Computed values

Q: What does r²SCAN give for Sc3Pt2Ga3 (P-62m)?
A: The width of hyperbolic range is 0.00 eV and the mean interband ε2 from 800 to 2500 nm is 45.